First-principles data

With r2SCAN, we obtain for the (10-10) surface of NiNb3S6 (P6322) (ending in half a plane of Nb2S4 over NiNb2S4) a vertical relaxation of surface niobium (negative towards the centre of the slab) of -0.30 Å. Calculations on the (102) surface of Y2BiO5 (P21/c) (ending in half a plane of Y over YBi) with r2SCAN yield a vertical relaxation of surface yttrium (negative towards the centre of the slab) of -0.23 Å. With r2SCAN, we obtain for a (107) slab of Cu₄La₃P₄O₂ (#139) (Cu-terminated, with O beneath) a vertical relaxation of surface copper (negative towards the centre of the slab) of -0.32 Å. With r2SCAN, we obtain for a (100) slab of β-tantalum metal (#136) (Ta-terminated, with 2 Ta beneath) a vertical relaxation of surface tantalum (negative towards the centre of the slab) of -0.14 Å. With r²SCAN+rVV10, we obtain for a (001) slab of LaSbTe (#129) (Te-terminated, with La beneath) a vertical relaxation of surface tellurium (negative towards the centre of the slab) of 0.11 Å. Calculations on the (01-12) surface of Sr3LaRhO6 (R-3c) (ending in half a plane of SrLa over O) with r2SCAN (remark: The ionisation energy lies outside the usual range, so it may be wrong) yield a vertical relaxation of surface strontium (negative towards the centre of the slab) of -0.20 Å and a vertical relaxation of surface lanthanum (negative towards the centre of the slab) of 0.02 Å. With r2SCAN, we obtain for a (110) slab of Al₄CdO₇ (#15) (O-terminated, with Al beneath) a vertical relaxation of surface oxygen (negative towards the centre of the slab) of 0.06 Å. Calculations on a (131) slab of GaY₆Te₅ (#12) (Y-terminated, with Y₄GaTe₅ beneath) with r²SCAN+rVV10 yield a vertical relaxation of surface yttrium (negative towards the centre of the slab) of -0.50 Å. Calculations on a (100) slab of NiCuO₂ (#12) (O-terminated, with CuNi beneath) with r²SCAN+U yield a vertical relaxation of surface oxygen (negative towards the centre of the slab) of -0.18 Å. With r2SCAN, we obtain for a (101̄4) slab of YRbO₂ (#166) (O-terminated, with RbY beneath) a vertical relaxation of surface oxygen (negative towards the centre of the slab) of -0.15 Å. Calculations on a (100) slab of Nb₃P (#86) (Nb-terminated, with P beneath) with r2SCAN yield a vertical relaxation of surface niobium (negative towards the centre of the slab) of -0.43 Å. With r2SCAN, we obtain for a (110) slab of Sc₂Ba₂O₅ (#55) (O-terminated, with BaSc beneath) a vertical relaxation of surface oxygen (negative towards the centre of the slab) of 0.03 Å. Calculations on a (112) slab of InRh₂Y₂ (#71) (Rh-terminated, with Y beneath) with r2SCAN yield a vertical relaxation of surface rhodium (negative towards the centre of the slab) of -0.44 Å. Calculations on a (010) slab of MgAlO₅P (#14) (O-terminated, with O and AlO beneath) with r2SCAN yield a vertical relaxation of surface oxygen (negative towards the centre of the slab) of 0.05 Å. With r2SCAN, we obtain for a (0001) slab of Ti₃FeS₆ (#163) (terminated by a half-occupied layer of Ti, with 3 S beneath) a vertical relaxation of surface titanium (negative towards the centre of the slab) of -0.43 Å. Calculations on a (201̄) slab of In₃Ni₂La₃ (#12) (terminated by a half-occupied layer of La, with In beneath) with r2SCAN yield a vertical relaxation of surface lanthanum (negative towards the centre of the slab) of -0.05 Å.